Simulation summary

Crystal	Symmetry	System	Functional	Remark	Result
Ag8Cu	C2/m	-	DFT-r2SCAN	-	electronic DOS in a window of about ±0.2 eV centered on the Fermi energy 0.257 states/eV per atom
BaSrGe4Sb4	P2/m	-	N12	-	polycrystalline shear modulus in the Voigt-Reuss-Hill approximation 25.46 GPa; VRH-averaged elastic modulus E 62.62 GPa; maximum zone-centre vibrational frequency of the computational cell 172.4 cm^-1; ν_VRH 0.230; longitudinal wave speed cL in a polycrystal 3.508 km s⁻¹; polycrystalline shear wave velocity 2.078 km s⁻¹
Rh5CuAl6	Immm	-	DFT-r2SCAN	-	a 4.237 Å; lattice parameter b 5.856 Å; unit-cell edge length c 12.77 Å; ρ 7.756 g/cm³; mean nearest-neighbour distance 2.568 Å; shortest interatomic contact 2.564 Å
CaCu4SbAs	Cmmm	-	DFT-HSE06	doubtful: it includes the strain energy of another functional's geometry	ΔE_mix vs. P42/mnm CaCu4Sb2 and P42/mnm CaCu4As2 7.889 meV/atom
Zr4GeC2As (11-20)	P-6m2	5.0 Å film	DFT-HSE06	doubtful: it includes the strain energy of another functional's geometry	γ_surf 2.08 J/m2
Sc2Si3	Fdd2	-	DFT (LDA)	-	calculated VBM–CBM gap 0.00 eV
hcp Hf	P63/mmc	neutral Hf interstitial, 36-atom cell	DFT-PBEsol	-	electronic DOS in a window of about ±0.4 eV centered on the Fermi energy 0.929 states/eV per atom
Ti2Ir6B	Fm-3m	neutral Ir vacancy, 36-atom cell, from the pure elements	MACE-MPA-0 (machine-learned potential)	-	defect formation enthalpy ΔHf 2.12 eV
La4Bi2AsN2 (010)	C2/m	4.2 Å film	DFT-PBEsol	-	electronic DOS in a window of about ±0.2 eV centered on the Fermi energy 0.751 states/eV per atom
Hf2Fe2IrRhIn2	P-4m2	-	N12	-	electronic DOS in a window of about ±0.4 eV centered on the Fermi energy 0.401 states/eV per atom
Ti2Pd2AlSb	I-42d	Au incorporated on the Pd sublattice, 1 in 8	DFT-r2SCAN	-	a 6.093 Å; unit-cell edge length c 12.20 Å; mean distance between the dopant and its 8 nearest neighbours 2.686 Å; lattice volume change on a per-atom basis 0.900 %
LaCuIn3 (100)	I4mm	9.0 Å film	DFT-PBEsol	-	vacuum work function 4.03 eV
magnesium telluride (MgTe)	Pmmn	(010) slab, 7.0 Å film	BLYP	-	γ_surf 0.21 J/m2
Ti2F3Br3	Amm2	-	r2SCAN+D3(BJ)	-	a 5.367 Å; ρ 3.541 g/cm³; mean nearest-neighbour distance 2.203 Å; mean Br–neighbor distance (2 nearest neighbors) 2.519 Å
Sr2Ca2In2N	I41/amd	-	DFT-r2SCAN	-	ΔEf -0.71 eV atom⁻¹
NbW3Mo2 (110)	Imma	8.1 Å film	DFT-PBEsol	-	vacuum work function 4.10 eV
Zr6AlTe2	P31m	Br incorporated on the Te sublattice, 1 in 6	DFT-r2SCAN	-	electronic DOS in a window of about ±0.4 eV centered on the Fermi energy 0.744 states/eV per atom
Mg2Y2Pd8Sn3Pb	Cm	-	SevenNet-0 (machine-learned potential)	-	polycrystalline shear modulus in the Voigt-Reuss-Hill approximation 15.34 GPa; VRH-averaged elastic modulus E 43.63 GPa; maximum zone-centre vibrational frequency of the computational cell 258.8 cm^-1; ΔE_mix vs. R-3m MgYPd4Sn2 and R-3m MgYPd4Pb2 -0.501 meV/atom; ν_VRH 0.422; longitudinal wave speed cL in a polycrystal 3.549 km s⁻¹
Co10InRh3Ni2	Pm	-	DFT-PBEsol	-	ρ 9.952 g/cm³; mean nearest-neighbour distance 2.456 Å; a 4.406 Å; lattice parameter b 2.606 Å; unit-cell edge length c 16.47 Å; conventional unit-cell parameter β 94.06 deg
Cd2Hg2STe3 (010)	Cm	11.2 Å film	DFT-PBEsol	-	γ_surf 0.21 J/m2
MgSc2Au	P4/mmm	Ag incorporated on the Mg sublattice, 25% Ag	r2SCAN+SOC	-	electronic DOS in a window of about ±0.4 eV centered on the Fermi energy 0.624 states/eV per atom
Ta3W2	I4/mmm	-	DFT-PBEsol	-	electronic DOS in a window of about ±0.4 eV centered on the Fermi energy 0.894 states/eV per atom
ZrNbRuC	P-6m2	Ti incorporated on the Nb sublattice, 1 in 8	DFT-r2SCAN	-	electronic DOS in a window of about ±0.4 eV centered on the Fermi energy 0.581 states/eV per atom
TaTiRu2	P4/mmm	-	r2SCAN-L	doubtful: it includes the strain energy of another functional's geometry	ΔE_mix vs. Pm-3m TiRu and Pm-3m TaRu -22.97 meV/atom
In6NPAs4	C2	Fe incorporated on the In sublattice (site 3 of 3), 1 in 24	r2SCAN+rVV10	doubtful: it includes the strain energy of another functional's geometry	substitution energy 1.14 eV
niobium monoxide (NbO)	Pm-3m	W incorporated on the Nb sublattice, 4.17% W	DFT (LDA)	-	electronic DOS in a window of about ±0.4 eV centered on the Fermi energy 0.460 states/eV per atom
Ag6Cu	I4/mmm	-	DFT-PBEsol	-	electronic DOS in a window of about ±0.4 eV centered on the Fermi energy 0.266 states/eV per atom
K2LiGaAs2 (110)	Cmce	4.8 Å film	HISS	-	calculated lowest direct band-gap energy E_dir 1.823 eV
W3MoS5Te3	P3m1	Se substituting for Te (site 1 of 3), 1 in 9	rVV10	-	calculated gap between the highest occupied and lowest unoccupied levels 0.000 eV
Cd5ZnSe5Te	Pmm2	neutral Se vacancy defect (site 4 of 5), 24-atom cell, from the pure elements	DFT-PBEsol	-	defect formation enthalpy ΔHf 2.59 eV
VRh2Ga	P4/mmm	neutral Ga vacancy defect, 32-atom cell	DFT-r2SCAN	-	electronic DOS in a window of about ±0.4 eV centered on the Fermi energy 0.735 states/eV per atom
Cu2Co2Cl6IBr	P1	-	MACE-MPA-0 (machine-learned potential)	-	polycrystalline shear wave velocity 1.095 km s⁻¹; elastic Debye temperature θD 115.3 K